Simulation summary

Compound & Symmetry & Method & Remark & Result \\
\hline
rhombohedral HfTiMoS6 & R3 & DFT-HSE06 & doubtful: it includes the strain energy of another functional's geometry & enthalpy of formation -1.21 eV per atom \\
scheelite-type RbReO4 & - & DFT-HSE06 & - & calculated smallest direct gap 5.820 eV \\